According to transition-state theory on optB88-vdW//r2SCAN+rVV10, the reaction Cl* + Hf(NEtMe)4 → NEtMe* + HfCl(NEtMe)3 (Hf(NEtMe)4 = tetrakis(ethylmethylamido)hafnium) on (101)-oriented α-cristobalite SiO2 capped with 4.9 Cl atoms per nm² of surface (1.63 nm² cell, gas at 10 Pa) (remark: r2SCAN+rVV10 missed its lab check on sticking probabilities; a lower path may exist) has an Arrhenius Ea of the reaction from the adsorbed state at 250 °C of 0.96 eV, a decadic logarithm of the rate coefficient in s⁻¹ for reaction out of the adsorbed state at 250 °C of 1.7, a log10(k_−1/s⁻¹) for the reverse step at 250 °C of 8.7 and a base-10 logarithm of the reactive sticking coefficient, 250 °C of -9.2.
According to transition-state theory on r2SCAN+rVV10, the reaction O-H* + HfCl4 → O-HfCl3* + HCl at a full inhibitor layer of trichloro(propyl)silane (bound by Si(nPr)Cl3 + H* → SiC3H7Cl2* + HCl; 2.5 per nm²), less one molecule per cell, on amorphous HfO2 with 6.7 OH per nm² (1.19 nm² cell, gas at 10 Pa) (remark: not checked against measurements; one patch of a glass that a learned potential made; with estimated vibrations) has an Arrhenius Ea of the reaction from the adsorbed state at 250 °C of 0.93 eV, a log10 of the forward prefactor in s⁻¹ at 250 °C, with the adsorbed state as the initial state of 13.1, a decadic logarithm of the rate coefficient in s⁻¹ for reaction out of the adsorbed state at 250 °C of 4.1, a log10(k_−1/s⁻¹) for the reverse step at 250 °C of 8.9, an Arrhenius-form activation energy for release of the gaseous product from the surface at 250 °C of 0.19 eV and a log10 of the pre-exponential factor for product desorption in s⁻¹ at 250 °C of 14.2.
At the transition-state theory on rev-vdW-DF2//r2SCAN+rVV10 level, the reaction C4H7O2* + H2 → nPrCOOH + H* at a full inhibitor layer of butanoic acid (bound by nPrCOOH → C4H7O2* + ½ H2; 5.6 per nm²) on clean TiN(100) surface (1.78 nm² cell, gas at 10 Pa) (remark: r2SCAN+rVV10 missed its lab check on layers' densities and losses; other bonds change too) shows an Arrhenius Ea of the reaction from the adsorbed state at 250 °C of 2.52 eV, a decadic logarithm of the rate coefficient in s⁻¹ for reaction out of the adsorbed state at 250 °C of -14.2, a log10(k_−1/s⁻¹) for the reverse step at 250 °C of 4.2, an Arrhenius-form activation energy for release of the gaseous product from the surface at 250 °C of 1.17 eV, a log10 of the desorption rate constant of the gaseous product in s⁻¹ at 250 °C of 8.1 and a base-10 logarithm of the reactive sticking coefficient, 250 °C of -26.6.